Calculated properties

- LuInAl2O6 [R3]: MACE-MPA-0 (machine-learned potential) volume 11 Å³ per atom
- boron subphosphide [R-3m]: PBEsol+D3(BJ) volume 9 Å³ per atom